DFT results

(W_Ga + H) near the a-SiO2/a-InGaZnO4 interface (model 2), 1.8 Å into the amorphous InGaZnO4 from interface 1 by DFT-HSE06 (remark: one site in one model; a metastable level; the glass itself may hold the carrier; the passivant doesn't stay bonded at the defect; includes a wider rearrangement of the stack; an unsure charge correction; not checked against measurements) -> E_t − E_v (+3/+2), a-InGaZnO4 2.32 eV